Calculated properties

We ran GW (G0W0@r²SCAN) on Ag₂Al₂SeS₃ [C2, monoclinic] and found that its calculated minimum direct band gap is 3.21 eV, its QP weight at the VBM is 0.78, its quasiparticle residue at the bottom of the conduction band is 0.81, its calculated electronic band gap Eg with SOC included is 3.20 eV and its calculated minimum vertical band gap in the presence of SOC is 3.20 eV.
When BaBiSe₂F [P4/nmm, tetragonal] is calculated with hybrid DFT (HSE06), the calculated minimum direct band gap is 1.05 eV, the calculated electronic band gap Eg with SOC included is 0.53 eV and the calculated minimum vertical band gap in the presence of SOC is 0.53 eV.